K2O6IBr (space group R3m) / r²SCAN (remark: doubtful: the cell and its end members may not have kept one structure) / energy of mixing from KO3Br and KO3I in the R3m structure: 10.82 meV/atom